First-principles data

With r²SCAN+rVV10, we obtain for Y₅SbTe₅(101) surface (C2/m, #12) (outermost layer Y₅SbTe₅, subsurface Y₅SbTe₅) a mean in-plane tensile surface stress of 1.1 N/m.
Calculations on CeReB₄(010) surface (Pbam, #55) (outermost layer 2 B, subsurface Ce) with r2SCAN yield a mean in-plane tensile surface stress of 2.4 N/m.
Calculations on LiRhGa₂(110) surface (Fm3̄m, #225) (outermost layer LiRhGa₂, subsurface LiRhGa₂) with r2SCAN yield a mean in-plane tensile surface stress of 2.5 N/m.
Calculations on the (110) surface of chalcopyrite CuInSe2 (I-42d) (ending in Se over CuIn) with r2SCAN yield a mean in-plane tensile surface stress of 0.3 N/m.
Calculations on Nb₂Co₇(001) surface (Fmmm, #69) (outermost layer 2 Co, subsurface Nb) with r2SCAN yield a mean in-plane tensile surface stress of 1.1 N/m.
Calculations on the (101) surface of AgHg2AlS4 (I-42m) (ending in half a plane of Ag over S) with r2SCAN yield a mean in-plane tensile surface stress of -0.3 N/m.
Calculations on Co₇NiSi₁₆(100) surface (Fm3̄m, #225) (outermost layer a half layer of Co, subsurface 8 Si) with r2SCAN yield a mean in-plane tensile surface stress of 0.8 N/m.
With r²SCAN+rVV10, we obtain for Hg₄Te₃Se(010) surface (Pmn2₁, #31) (outermost layer Hg, subsurface HgTeSe) a mean in-plane tensile surface stress of 0.2 N/m.
With r²SCAN+rVV10, we obtain for PbSe(001) surface (Cmcm, #63) (outermost layer a half layer of PbSe, subsurface PbSe) a mean in-plane tensile surface stress of 0.3 N/m.
With r2SCAN, we obtain for the (101) surface of BaZn2P2 (I4/mmm) (ending in half a plane of Ba over Zn) a mean in-plane tensile surface stress of 0.2 N/m.
Calculations on alpha-WO₃(101) surface (P4/nmm, #129) (outermost layer a half layer of O, subsurface O) with r2SCAN yield a mean in-plane tensile surface stress of -0.5 N/m.
With r2SCAN, we obtain for delta′-Ti₂N(110) surface (outermost layer Ti₂N, subsurface Ti₂N) a mean in-plane tensile surface stress of 1.3 N/m.